Calculated properties

AlInSc, (11-20)-oriented film, ~14 Å thick, outermost Al replaced by Cd
functional: HSE06
density of states within about 0.2 eV of the Fermi energy: 0.412 states/eV per atom

Ti2Mo2Ru (space group I4/mmm), Sc substituting for Ti, 1 in 10
functional: HSE06
substitutional energy: 0.9 eV

monoclinic Co3MgO6 (space group C2/m, #12), point defect Ni_Co (site 1 of 2), 1/9 substitution
functional: BEEF-vdW
remark: doubtful: it includes the strain energy of another functional's geometry
substitutional energy: 0.6 eV

trigonal AlInScN3 (space group P3m1, #156), neutral point defect Sc_Al (site 2 of 2), 36-atom supercell, referenced to the pure elements
functional: vdW-DF-cx
remark: doubtful: it includes the strain energy of another functional's geometry
defect formation energy: -1.4 eV

hexagonal BaLiP(11-20) surface (space group P-6m2, #187), thickness t = 17.5 Å
functional: PBEsol
IP: 2.7 eV

tetragonal Ga2Co2Sr (space group P4/nmm, #129)
functional: HISS
calculated VBM–CBM gap: 0.0 eV

tetragonal ZnPdLa2As2O2 (space group P-4m2, #115)
functional: r²SCAN
cell parameter a: 4.103 Å
length of lattice vector c: 8.933 Å

tetragonal AgY2Mg(110) surface (space group P4/mmm, #123), thickness t = 7.8 Å
functional: PBEsol
specific surface energy: 1.1 J m⁻²